First-principles data

PBE0-D3(BJ)//ωB97X-D3(BJ) run on gas-phase dissociative electron attachment e⁻ + MoCl2(OEt) → MoCl2 + OEt⁻ (remark: not checked against measurements) finished: E_th (thermochemical, 0 K) = 2.27 eV